Simulation summary

| compound | case | functional | remark | result |
|---|---|---|---|---|
| 4H-silicon carbide | Ti substitutional on Si next to a C monovacancy (Ti_Si–V_C), 4H polytype, charge -1, spin 1/2, on the hexagonal site of C and the quasi-cubic site of Si, about Cs symmetry, nucleus: Si with 4 C at 1.85 to 1.89 Å, 3.12 Å from the atom with the most spin, mean of 2 alike | HSE | - | net spin on the atom (in its Voronoi cell) 0.008 electrons; net s spin on the atom (in its PAW sphere) 0.001 electrons; net d spin on the atom (in its PAW sphere) 0.002 electrons |
| silicon | Ag on a lattice site (Ag_Si), charge -1, spin 1, about C3v symmetry, nucleus: Si with 3 Si at 2.32 Å and 1 Ag at 2.41 Å, 2.41 Å from the atom with the most spin | PBEsol on HSE06 geometries | the ground state is unsure | net spin on the atom (in its Voronoi cell) 0.024 electrons |